Simulation summary

Q: What does GGA-PBEsol give for As at the Σ19 (116)[1-10] STGB in bcc Mo (Γ = 1/0.61 atoms/nm²) (remark: only its sign in r2SCAN was checked against measurements)?
A: The Rice-Wang change in work of separation per solute atom, solute left in its as-cleaved position (negative if embrittling) is -1.19 eV.